Simulation summary

YPd₆Au₂ in P4₂/mnm by DFT-r2SCAN → DOS at EF 0.39 per eV per atom
Ni₂Pt in C2/m by DFT-r2SCAN → DOS at EF 1.15 per eV per atom
BaAg₂Cl₆ in Immm by r2SCAN+rVV10 → DOS at EF 0.33 per eV per atom
ZrSiP₂ in Pm by DFT-r2SCAN → DOS at EF 0.013 per eV per atom
YCu2Al4 in Pnma by DFT-r2SCAN → DOS at EF 0.28 per eV per atom
BaAgZn in P-6m2 by DFT-r2SCAN → DOS at EF 0.68 per eV per atom
Pt₃ZnAl₂ in P4/mmm by DFT-r2SCAN → DOS at EF 0.36 per eV per atom
Ba2Mg3Zn in R-3m by DFT-r2SCAN → DOS at EF 1.11 per eV per atom
Fe₄Co in C2/m by DFT-r2SCAN → DOS at EF 0.44 per eV per atom
BaCaMg2Sn2 in P-3m1 by DFT-r2SCAN → DOS at EF 0.13 per eV per atom
La₅Cu₄As₄O₄Cl₂ in I4/mmm by DFT-r2SCAN → DOS at EF 0.15 per eV per atom
Cs₃Au₃Tl in C2/m by DFT-r2SCAN → DOS at EF 0.27 per eV per atom